Simulation summary

formula	system	method	remark	energy referenced to fluorine adsorbed on the surface [eV]
interstitial F in the subsurface of Si-terminated C54-TiSi2(111)	axes a < b < c, the most weakly bound atom of an adsorbed layer of 10.3 F atoms/nm² (7 per cell), with the others left on the surface, most stable site up to 2.15 Å deep	BEEF-vdW on rescaled rev-vdW-DF2 geometries	the same calculation in rev-vdW-DF2 missed its lab check on pure metals; the clean surface is partly reconstructed; the layer reconstructs the surface, and other reconstructions may be lower	4.08
interstitial fluorine in the subsurface region of stepped Mo(321)	the most weakly bound atom of an adsorbed layer of 5.4 F atoms/nm² (3 per cell), with the others left on the surface, most stable site up to 2.15 Å deep	RPBE on rescaled rev-vdW-DF2 geometries	the same calculation in rev-vdW-DF2 missed its lab check on pure metals	5.58
interstitially dissolved F in the subsurface region of Al3Sc(111) terminated by Al and Sc	the most weakly bound atom of an adsorbed layer of 4.6 F atoms/nm² (4 per cell), with the others left on the surface, most stable site 2.15 to 4.3 Å deep	BEEF-vdW on rescaled rev-vdW-DF2 geometries	the same calculation in rev-vdW-DF2 missed its lab check on pure metals	2.43
subsurface F_i in Cu(111)	the most weakly bound atom of an adsorbed layer of 9.9 F atoms/nm² (5 per cell), with the others left on the surface, most stable site 2.15 to 4.3 Å deep	RPBE on rescaled rev-vdW-DF2 geometries	the same calculation in rev-vdW-DF2 missed its lab check on pure metals; a host atom moved far off its site; metastable, as a structure with a displaced host atom lies lower	2.07
interstitially dissolved F in the subsurface region of IrAl(110) terminated by Al and Ir	the most weakly bound atom of an adsorbed layer of 9.8 F atoms/nm² (5 per cell), with the others left on the surface, most stable site 2.15 to 4.3 Å deep	r²SCAN+rVV10 on rescaled rev-vdW-DF2 geometries	the same calculation in rev-vdW-DF2 missed its lab check on pure metals; the layer reconstructs the surface, and other reconstructions may be lower; a whole plane shifted sideways, so it may depend on the slab's size; metastable, as a structure with a displaced host atom lies over 1 eV lower	5.32
subsurface F_i in Al(111)	2.0 F atoms/nm², most stable site up to 2.15 Å deep	RPBE on rescaled rev-vdW-DF2 geometries	the same calculation in rev-vdW-DF2 missed its lab check on pure metals; reference state: has an imaginary mode, so a lower structure may lie near	1.82
subsurface interstitial F under the Ni/Si-terminated NiSi(111) surface	axes b < a < c, the most weakly bound atom of an adsorbed layer of 5.2 F atoms/nm² (4 per cell), with the others left on the surface, most stable site up to 2.15 Å deep	r²SCAN+rVV10 on rescaled rev-vdW-DF2 geometries	the same calculation in rev-vdW-DF2 missed its lab check on pure metals; metastable, as a structure with another adatom moved lies lower	4.11
subsurface interstitial F under the Al/Ni-terminated NiAl(110) surface	1.4 F atoms/nm², most stable site 2.15 to 4.3 Å deep	RPBE on rescaled rev-vdW-DF2 geometries	the same calculation in rev-vdW-DF2 missed its lab check on pure metals; reference state: has an imaginary mode, so a lower structure may lie near	3.67
subsurface F_i in Ru(0001)	the most weakly bound atom of an adsorbed layer of 10.5 F atoms/nm² (6 per cell), with the others left on the surface, most stable site 2.15 to 4.3 Å deep	rev-vdW-DF2	this method missed its lab check on pure metals	5.84
subsurface F_i in W(110)	the most weakly bound atom of an adsorbed layer of 5.3 F atoms/nm² (3 per cell), with the others left on the surface, most stable site up to 2.15 Å deep	r²SCAN+rVV10 on rescaled rev-vdW-DF2 geometries	the same calculation in rev-vdW-DF2 missed its lab check on pure metals	5.25
subsurface F_i in Ir(111)	the most weakly bound atom of an adsorbed layer of 5.2 F atoms/nm² (3 per cell), with the others left on the surface, most stable site 2.15 to 4.3 Å deep	RPBE on rescaled rev-vdW-DF2 geometries	the same calculation in rev-vdW-DF2 missed its lab check on pure metals; metastable, as a structure with a displaced host atom lies over 1 eV lower; reference state: metastable, as a structure with another adatom moved lies lower	6.57